{"compound": "Si(111) with one Si-H bond per outermost atom, of which 2.6 per nm² are converted to Si-F", "system": "recoil ejection of F from the surface, kick along the outward normal to the F atom, which has 1 F-Si bond to the surface and is outermost, 1.15 nm² cell at 0 K", "method": "r2SCAN+rVV10 on r2SCAN geometries", "remark": "the same calculation in r2SCAN missed its lab check on differences between elements' cohesive energies", "frozen-atom removal energy (to take neutral F far away with every atom frozen) [eV]": 5.85}